The reaction C2H4(g) → C2H4* (addition to dangling bonds; one C atom bonds to each site) at the two atoms of one dimer (bare Si and bare Si) on 2×1-reconstructed clean Si(001) (2.36 nm² simulation cell) was studied in transition-state theory on RPBE//r2SCAN+rVV10 (remark: r2SCAN+rVV10 missed its lab check on barriers), where its decadic logarithm of the rate per available site in 1/s, from the gas phase over the barrier, at 1 Torr and 800 °C equals 2.2 and its decadic logarithm of the rate per available site in 1/s, from the gas phase over the barrier, at 1 Torr and 1000 °C equals 2.2.